Calculated properties

## L12 Zr$_3$Al(111) surface, 10.1 Å film
EAM (force field) results
surface energy per unit area: 1.19 J/m²

## wurtzite ZnS in P63mc, (11-20) surface, 5.8 Å film
PBEsol results
remark: doubtful: it includes the strain energy of another functional's geometry
surface energy per unit area: 0.50 J/m²

## ordered Mg$_{0.5}$Zn$_{0.5}$O(11-20) surface in #160, 9.8 Å film
PBE results
surface energy per unit area: 1.08 J/m²

## ordered W$_{0.4}$Mo$_{0.6}$(010) surface in #69, 8.9 Å film
EAM (force field) results
surface energy per unit area: 2.32 J/m²

## rock salt rubidium hydride(110) surface, 6.3 Å film
PET-OMAD-S (machine-learned potential) results
surface energy per unit area: 0.27 J/m²

## L12 Fe$_3$Pd(111) surface, 6.5 Å film
revPBE results
remark: doubtful: it includes the strain energy of another functional's geometry
surface energy per unit area: 1.69 J/m²

## trigonal yttrium oxyfluoride(0001) surface, 6.3 Å film
PBE results
surface energy per unit area: 1.04 J/m²

## alpha-Ta2C in P-3m1, (10-10) surface, 13.4 Å film
LDA results
remark: doubtful: it includes the strain energy of another functional's geometry
surface energy per unit area: 4.25 J/m²